Calculated properties

Crystal  Space group  System  Theory  Remark  Result
fcc ruthenium monohydride  -  (110) surface plane, 9.8 Å thick film  r2SCAN+SOC  -  density of states within about 0.2 eV of the Fermi level 0.751 states/eV per atom
monoclinic NiV2Se4  C2/m, no. 12  (010) surface plane, 8.3 Å thick film  LDA  -  density of states within about 0.2 eV of the Fermi level 0.876 states/eV per atom
ZrRh2  -  (100) film, about 11 Å thick, with Pt for the outermost Rh  r2SCAN  -  density of states within about 0.2 eV of the Fermi level 0.722 states/eV per atom
Ag7Al  I4/mmm  (100) surface, 10.1 Å film  r2SCAN  doubtful  density of states within about 0.2 eV of the Fermi level 0.352 states/eV per atom
tetragonal HfNb4N5  I4/m, no. 87  (100) surface plane, 3.5 Å thick film  HISS  -  density of states within about 0.2 eV of the Fermi level 0.233 states/eV per atom
cubic YAuCuIn  F-43m, no. 216  (110) surface plane, 7.1 Å thick film  HSE06  -  density of states within about 0.2 eV of the Fermi level 0.473 states/eV per atom
cubic TiVRhGa  F-43m, no. 216  (110) surface plane, 10.8 Å thick film  LDA  -  density of states within about 0.2 eV of the Fermi level 0.795 states/eV per atom; spin polarisation near the Fermi level 17.91 %; largest spin moment on one atom 1.906 μB
rhombohedral Y4SeS2  R-3m, no. 166  (11-20) surface plane, 7.7 Å thick film  BEEF-vdW  -  density of states within about 0.2 eV of the Fermi level 0.766 states/eV per atom
hexagonal Sr2Cu3Al6  P-62m, no. 189  (10-10) surface plane, 20.1 Å thick film  r2SCAN  doubtful  density of states within about 0.2 eV of the Fermi level 0.320 states/eV per atom
rhombohedral Mg2Hf2Pt3  R-3m, no. 166  -  MGGAC  -  density of states within about 0.2 eV of the Fermi level 0.387 states/eV per atom
rhombohedral Sc3Zr2N4  R-3m, no. 166  -  HSE06  -  density of states within about 0.2 eV of the Fermi level 0.252 states/eV per atom
monoclinic PtNiCu6  C2/m, no. 12  (010) surface plane, 9.1 Å thick film  SOGGA  doubtful  density of states within about 0.2 eV of the Fermi level 0.552 states/eV per atom